## a-In–Ga–Zn–O with cation ratio In:Ga:Zn = 1:3:2, O atom (bonded to 2 In and 2 Zn at 1.95 to 2.59 Å), undefected host, quenched structure no. 6
LAK on r2SCAN geometries results
remark: such values missed their lab check; a learned potential made the glass
¹⁷O NMR quadrupolar coupling parameter C_Q: 3.77 MHz

## a-In–Ga–Zn–O with cation ratio In:Ga:Zn = 2:3:1, O atom (bonded to 1 In and 2 Ga; 3.49 Å from the defect) at an O vacancy (charge 0; the missing O was bonded to 1 In and 2 Ga; nearest metals In at 1.6 Å, Ga at 1.8 Å, Ga at 2.1 Å, In at 2.9 Å and In at 3.6 Å)
HSE06 on r2SCAN geometries results
remark: such values missed their lab check; a learned potential made the glass
¹⁷O NMR quadrupolar coupling parameter C_Q: -3.52 MHz

## amorphous Ga-Zn-O with Ga:Zn = 1:2, O atom (bonded to 1 Ga and 2 Zn; 2.54 Å from the defect) at an O vacancy holding two H (charge 0; as two H on metals; the missing O was bonded to 1 Ga and 3 Zn; nearest metals Ga at 1.7 Å, Zn at 2.2 Å, Zn at 2.4 Å, Zn at 2.5 Å and Zn at 3.3 Å)
LAK on r2SCAN geometries results
remark: such values missed their lab check; a learned potential made the glass; includes a lasting rearrangement of the glass
¹⁷O NMR quadrupolar coupling parameter C_Q: 4.41 MHz

## amorphous In-Ga oxide (In:Ga = 1:1), O atom (bonded to 2 In and 1 Ga; 3.49 Å from the defect) at an O vacancy holding two H (charge +2; as one H on metal and a hydroxyl; the missing O was bonded to 3 Ga; nearest metals Ga at 1.9 Å, Ga at 2.0 Å, Ga at 2.4 Å, In at 3.3 Å and Ga at 3.3 Å)
HSE06 on r2SCAN geometries results
remark: such values missed their lab check; a learned potential made the glass
¹⁷O NMR quadrupolar coupling parameter C_Q: 4.89 MHz

## amorphous In-Zn-O with In:Zn = 5:1, O atom (bonded to 1 In and 3 Zn; 3.18 Å from the defect) at an O vacancy holding one H (charge +1; as H on metal; the missing O was bonded to 2 In and 1 Zn; nearest metals Zn at 1.9 Å, In at 2.2 Å, In at 2.6 Å, Zn at 2.7 Å and In at 3.3 Å)
HSE06 on r2SCAN geometries results
remark: such values missed their lab check; a learned potential made the glass; includes a lasting rearrangement of the glass
¹⁷O NMR quadrupolar coupling parameter C_Q: 0.51 MHz

## amorphous InGaZnO4 cooled from the melt at 3 K/ps, O atom (neighbours Ga at 1.86 Å (which has 4 O), Ga at 1.89 Å (4 O), In at 2.17 Å (4 O); 2.4 Å from the defect) at an O vacancy (charge 0; the missing O was bonded to 2 In and 1 Ga; nearest metals In at 1.4 Å, In at 2.3 Å, Ga at 2.4 Å, In at 3.1 Å and Zn at 3.2 Å)
r²SCAN results
remark: such values missed their lab check; a learned potential made the glass
¹⁷O NMR quadrupolar coupling parameter C_Q: 4.30 MHz
quadrupole asymmetry parameter η: 0.45

## amorphous Ga-Zn oxide (Ga:Zn = 2:1), O atom (bonded to 2 Ga and 1 Zn at 1.82 to 1.93 Å), defect-free, quenched sample 5
r2SCAN with semicore states results
remark: such values missed their lab check; a learned potential made the glass
¹⁷O NMR quadrupolar coupling parameter C_Q: 5.23 MHz

## amorphous In-Zn-O with In:Zn = 1:5, O atom (bonded to 4 Zn at 1.94 to 2.06 Å), undefected host, quenched structure no. 5
r2SCAN with semicore states results
remark: such values missed their lab check; a learned potential made the glass
¹⁷O NMR quadrupolar coupling parameter C_Q: -3.14 MHz

## a-In–Ga–Zn–O with cation ratio In:Ga:Zn = 4:1:1, O atom (bonded to 3 In and 1 Ga; 3.65 Å from the defect) at an O vacancy with one H 3.7 Å away (charge -1; as H on metal; the missing O was bonded to 4 In; the metals nearest to the vacant site are Ga at 1.7 Å, In at 1.7 Å, In at 1.8 Å, In at 3.2 Å and Zn at 3.6 Å)
LAK on r2SCAN geometries results
remark: such values missed their lab check; a learned potential made the glass; it may ionize in a larger cell; metals trap two of the electrons, and in HSE06 such forms are almost never as stable as charge +1
¹⁷O NMR quadrupolar coupling parameter C_Q: 2.37 MHz

## amorphous Ga-Zn-O with Ga:Zn = 1:1, O atom (bonded to 1 Ga and 2 Zn; 2.81 Å from the defect) at an O vacancy holding one H (charge -1; as H on metal; the missing O was bonded to 2 Ga and 1 Zn; nearest metals Ga at 1.9 Å, Zn at 2.1 Å, Ga at 2.6 Å, Zn at 3.0 Å and Zn at 3.1 Å)
HSE06 on r2SCAN geometries results
remark: such values missed their lab check; a learned potential made the glass; metals trap two of the electrons
¹⁷O NMR quadrupolar coupling parameter C_Q: 4.16 MHz

## amorphous In-Ga-O with In:Ga = 2:1, O atom (bonded to 2 In and 1 Ga at 1.94 to 2.15 Å), undefected host, quenched structure no. 7
r2SCAN with semicore states results
remark: such values missed their lab check; a learned potential made the glass
¹⁷O NMR quadrupolar coupling parameter C_Q: -2.90 MHz

## a-In–Ga–Zn–O with cation ratio In:Ga:Zn = 1:4:1, O atom (bonded to 3 Ga; 2.51 Å from the defect) at an O vacancy holding two H (charge 0; as two H on metals; the missing O was bonded to 1 In, 1 Ga and 1 Zn; nearest metals Zn at 2.1 Å, Ga at 2.2 Å, In at 2.6 Å, Ga at 2.8 Å and Zn at 3.1 Å)
LAK on r2SCAN geometries results
remark: such values missed their lab check; a learned potential made the glass
¹⁷O NMR quadrupolar coupling parameter C_Q: 4.30 MHz